First-principles data

crystal  space group  method  remark  energy of mixing from Ga3AlO6 and In3AlO6 in the R3 structure [meV/atom]
InGa2AlO6  R3, #146  B3LYP  doubtful: it includes the strain energy of another functional's geometry  17.16